Crystal  Space group  System  Functional  Remark  Result
low quartz (SiO2)  -  Os atom occupying a Si lattice site, charge +2, spin 1, about C2 symmetry, nucleus: Os with 4 O at 1.77 to 1.78 Å, part of the defect and with the most spin  HSE  the ground state is unsure  net spin on the atom (in its Voronoi cell) 1.110 electrons; net s spin on the atom (in its PAW sphere) 0.054 electrons; net p spin on the atom (in its PAW sphere) 0.001 electrons; net d spin on the atom (in its PAW sphere) 1.140 electrons; net f spin on the atom (in its PAW sphere) -0.013 electrons
amorphous InGaZnO4 with 6.9 OH per nm²  -  Zn atom (bonded to 3 O of the surface) of the adsorbed product of the step O-H* + O-ZnEt* → (O)2Zn* + C2H6 (earlier: ZnEt2 binds at O-H and loses Et as C2H6), coverage 0.86 per nm²  r2SCAN ΔSCF on r2SCAN+rVV10 geometries  its lab check passed, but had no case like this; one small patch, and a learned potential made the glass; the surface is metastable, as it has a lower form; its calibration, in a metal, may not carry over; the product may have lower forms  core-level Zn 2p3/2 binding energy (from the vacuum level of the adsorbate-free surface, calibrated to one measured line) 1027.26 eV
monoclinic HfO2  P21/c  N on O's site next to Ta on Hf's site, charge +1, spin 1/2, on the O site with 3 Hf at a mean 2.08 Å, about C1 symmetry, nucleus: Hf with 6 O at 2.03 to 2.24 Å and 1 N at 2.22 Å, 2.22 Å from the atom with the most spin  HSE  hardly checked against measurements for such a metal; this charge is never the stable one; the isotropic part lacks core polarization  principal ¹⁷⁷Hf hyperfine value (smallest in size) -15.1 MHz; principal ¹⁷⁷Hf hyperfine value (middle in size) -15.5 MHz; principal ¹⁷⁷Hf hyperfine value (largest in size) -17.1 MHz
single W adatom on Ta(110) with 0.25 ML Cr substituted into the top layer  -  -  r2SCAN+rVV10  not checked against measurements; the added element's arrangement is assumed  hopping diffusion barrier in the easiest direction 1.693 eV; barrier for exchange with a surface atom 1.097 eV